Calculations on a Si dangling bond (backed by two N and one O) near the interface of Si4O5N2 on Si(001) (1.9 Å into the amorphous Si4O5N2 from interface 1, total charge 0, reaction: Si-Cl + H2O → Si-OH + HCl) with r²SCAN+rVV10 (remark: one path at one site in one model; not checked against measurements) yield a total-energy change from initial to final state of -0.39 eV.
With r²SCAN+rVV10, we obtain for a single platinum adatom on the clean (100) surface of germanium with a p(2×2) buckled-dimer reconstruction (remark: this method missed its lab check on metal adatoms; a lower site may have been missed; one such structure, met by chance) a ΔE_ads relative to the free atom, after incorporation into or rearrangement of the surface of -5.711 eV.